First-principles data

Crystal & Symmetry & Functional & Remark & Result \\
\hline
LiAgAl$_{2}$Se$_{4}$ & No. 121 & r2SCAN meta-GGA & without LO-TO splitting & highest optical phonon frequency at Γ 411 cm⁻¹ \\
PdS$_{5}$ & No. 12 & DFT (PBEsol) & doubtful: the gap is so narrow that the bands may be inverted & effective mass of electrons 0.29 m₀ \\